formula & symmetry & system & method & remark & energy relative to the I-42d ordering [meV/atom] \\
\hline
LiGaS2 & Amm2 & - & HSE & doubtful: it includes the strain energy of another functional's geometry & 141.6 \\
AlLiO2 & Aem2 & - & GGA-PBEsol & - & 88.76 \\
CdGeP2 chalcopyrite & - & I-4 site ordering & r2SCAN-L & doubtful: it includes the strain energy of another functional's geometry & -0.002 \\
Hf2RuPdP2 & Pmm2 & - & r²SCAN & - & 3.360 \\